Within SG4, CGa$_2$V$_6$ (I4/mmm, no. 139) (remark: doubtful: it includes the strain energy of another functional's geometry) is found to have an enthalpy of formation of -0.3 eV atom⁻¹.
An atomically thin sheet of Bi$_2$I$_2$STe (Pm, no. 6) (1L) was studied in PET-OMat-S+D3(BJ) (machine-learned potential), where its enthalpy of formation equals -0.5 eV atom⁻¹.
ordered GaTe$_{0.5}$S$_{0.5}$ (P2/m, no. 10) was studied in SCAN (remark: doubtful: it includes the strain energy of another functional's geometry), where its enthalpy of formation equals -0.5 eV atom⁻¹.
Ge$_4$S$_6$SeTe (R3m, no. 160) was studied in DFT (PBEsol), where its enthalpy of formation equals -0.2 eV atom⁻¹.
Within MACE-MPA-0 (machine-learned potential), Sn2TeSeO10 (C2) is found to have an enthalpy of formation of -1.1 eV atom⁻¹.
Au$_3$MgPd$_3$ (P6$_3$/m, no. 176) was studied in DFT (PBEsol), where its enthalpy of formation equals -0.3 eV atom⁻¹.
Within N12, CoWP2 (P63/mmc) is found to have an enthalpy of formation of -0.8 eV atom⁻¹.
FrAlGe (P4/nmm) was studied in PET-MAD-S 1.6 (machine-learned potential) (remark: doubtful: it relaxed to a cell whose proportions differ from the given one's by over 8%), where its enthalpy of formation equals -0.2 eV atom⁻¹.